Rb$_2$CeMnO$_4$ (space group P2/m)
functional: r²SCAN+U
bulk elastic modulus: 82 GPa

FeGa7Mo8O32 (space group Fmm2)
functional: r²SCAN+U
bulk elastic modulus: 219 GPa

NaErCl4 (space group P2/c)
functional: r2SCAN meta-GGA
bulk elastic modulus: 22 GPa

MnPdF$_6$ (space group R$\bar{3}$)
functional: r²SCAN+rVV10
bulk elastic modulus: 52 GPa